single W atom adsorbed at the B step edge (triangular microfacet) of Al(111) by r²SCAN+rVV10 (remark: this method missed its lab check on barriers; the adatom is metastable, as it's lower once it enters or rearranges the surface; it may sink or react before it hops) -> Ed on the upper terrace (hop mechanism) 0.317 eV, activation energy for hopping down over the step edge, starting at the upper edge 0.862 eV, step-edge (Ehrlich–Schwoebel) barrier for interlayer hopping, descent saddle minus terrace saddle 0.559 eV, downhill exchange barrier at the step, from the upper edge 0.081 eV, Ehrlich–Schwöbel barrier via atomic exchange (saddle-point energy at the step minus that on the terrace) -0.222 eV
FE o-phase ZrO2 (Pca2_1) containing substitutional Al (12.5% of cations, filling adjacent bc cation planes in turn) and compensating O vacancies (3.12% of O sites), polarization flipped uniformly in a stress-free Zr28Al4O62 cell, Pbcm route with oxygen moving to the other side of the cation planes by r²SCAN+rVV10 (remark: the polar phase is strongly distorted) -> average relative displacement of anions and cations on polarization reversal 0.876 Å, path-averaged dynamical charge of the anion -2.01 e
α-Al2O3 (#167), Ag_i center, charge +2, spin 1/2, about Ci symmetry, nucleus: O with 4 Al at 1.84 to 1.98 Å, 4.63 Å from the atom with the most spin, mean of 2 alike by hybrid DFT (HSE06) -> oxygen-17 hyperfine interaction tensor eigenvalue closest to zero -0.92 MHz, ¹⁷O principal hyperfine coupling constant (middle by magnitude) -0.95 MHz, ¹⁷O principal hyperfine coupling constant (largest in magnitude) -4.06 MHz, core contribution to the ¹⁷O Fermi contact term 0.74 MHz
a-Ta2O5 functionalized with OH at 4.7 groups/nm², Al atom (in C3H8AlO2; bonded to 2 O, and to 2 O of the surface) of the adsorbed product of the step O-AlMe(OiPr)* + H2O → O-Al(OH)(OiPr)* + CH4 (earlier: AlMe2(OiPr) monomer binds at O-H and loses Me as CH4), surface coverage 0.79 nm⁻² by r²SCAN+rVV10 (remark: one small patch, and a learned potential made the glass; the surface is metastable, as it has a lower form; the product may have lower forms) -> shortest Al-O bond distance 1.72 Å, maximum Al–O bond length 1.73 Å, bond length between adsorbate Al and surface O 1.82 Å, z − z(top heavy atom of the adsorbate-free surface) -0.3 Å
bixbyite In2O3 (#206), N_O–Zn_In complex, charge +2, spin 1, on the In site with 6 O at a mean 2.19 Å, about C1 symmetry, nucleus: In with 5 O at 2.10 to 2.17 Å, 3.35 Å from the atom with the most spin by hybrid DFT (HSE06) (remark: the isotropic part lacks core polarization) -> isotropic part of the ¹¹⁵In hyperfine interaction 13.2 MHz, ¹¹⁵In anisotropic HF coupling A_aniso (A∥ = A_iso + 2A_aniso) 2.94 MHz
HCOOH on Ru(10-15) precovered with C6H10 (2,3-dimethylbutadiene) at 1.2 per nm², 1.69 nm² cell, dmbd: 2,3-dimethylbutadiene by r²SCAN+rVV10//rev-vdW-DF2 (remark: the same calculation in rev-vdW-DF2 missed its lab check on clean surfaces; an adsorbed state may be short-lived; the clean surface's cell may differ in width) -> change in adsorption energy relative to the clean surface (positive = weaker binding) 0.00 eV
monoclinic HfO2 with a fluorinated (001) face carrying bridging fluorine at an areal density of 7.6 nm⁻², surface Hf atom (bonded to 4 O and 2 F, and to O of the adsorbate; 1.0 Å below the adsorbate-free surface's top heavy atom) beside intact adsorbed H2O2, surface coverage 0.95 nm⁻² by HSE06 ΔSCF on r²SCAN+rVV10 geometries (remark: its lab check passed, but had no case like this; one of several forms of this termination; the surface is metastable, as it has a lower form; its calibration, in a metal, may not carry over; less sure for a transition metal in a compound) -> EB(Hf 4f7/2) (adsorbate-free surface E_vac = 0, calibrated to one experimental line) 22.82 eV
amorphous oxide of In and Zn in the atomic ratio 1:1, In atom (bonded to 6 O; 2.84 Å from the defect) at interstitial H (charge -1; as a hydroxyl; nearest metals In at 2.5 Å, In at 2.7 Å, In at 2.8 Å, In at 2.8 Å and In at 3.1 Å) by HSE06 on r²SCAN geometries (remark: such values missed their lab check, which had only other elements; a learned potential made the glass; it may ionize in a larger cell; metals trap two of the electrons, and in HSE06 such forms are almost never as stable as charge +1) -> ¹¹⁵In quadrupolar coupling constant C_Q 191 MHz
rutile SnO2, Ca_Sn center, charge 0, spin 1, about C2v symmetry, nucleus: Sn with 6 O at 1.99 to 2.08 Å, 4.78 Å from the atom with the most spin, mean of 2 alike by r²SCAN on HSE06 geometries -> Voronoi spin population of the atom -0.001 electrons
O vacancy near the amorphous SiO2/β-Ga2O3(-201) interface, 5.1 Å into the amorphous SiO2 from interface 1, total charge 0, reaction: Si-Si + H2O → Si-OH + H-Si by r²SCAN+rVV10 + transition-state theory with a kT/h prefactor (remark: one path at one site in one model; an end point may not be fully relaxed; not checked against measurements) -> log10(kf/s⁻¹) with zero-point energy correction at 125 °C -1.5, log10(kf/s⁻¹) with zero-point energy correction at 400 °C 4.6
gas-phase dissociative ionization e⁻ + MgCp(SiMe3) → Mg(SiMe3) + Cp⁺ + 2 e⁻ by r²SCAN-D4//ωB97X-D3(BJ) (remark: not checked against measurements) -> thermochemical onset at 0 K 11.67 eV
WS2 (#194), 2H phase, stretched in the [0001] direction, transverse and shear stresses relaxed by r²SCAN+rVV10 -> transverse strain ε_[2-1-10] under an applied tensile strain of 1% 0.0 %, transverse strain ε_[2-1-10] under an applied tensile strain of 2.5% -0.1 %, transverse strain ε_[2-1-10] under an applied tensile strain of 5% -0.1 %, transverse strain ε_[2-1-10] under an applied tensile strain of 7.5% -0.1 %, transverse strain ε_[2-1-10] under an applied tensile strain of 8.8% -0.1 %, transverse strain ε_[2-1-10] under an applied tensile strain of 10% -0.1 %